Compound; Symmetry; Case; Theory; Distance from the N atom to its nearest neighbour, Al (charge +1) [Å]; Distance from the N atom to its nearest neighbour, Al (charge 0) [Å]; Distance from the N atom to its nearest neighbour, Al (charge -2) [Å]; Distance from the N atom to its nearest neighbour, Al (charge -3) [Å]
ordered AlSb0.5As0.5; P-4m2, #115; interstitial nitrogen atom (N_i), an ordered alloy; HSE06; 1.81; 1.81; 1.89; 1.92